Calculated properties

compound, method, directionally averaged hole effective mass (harmonic mean) [m_0]
double half-Heusler InNi2SbTi2, r2SCAN, 0.899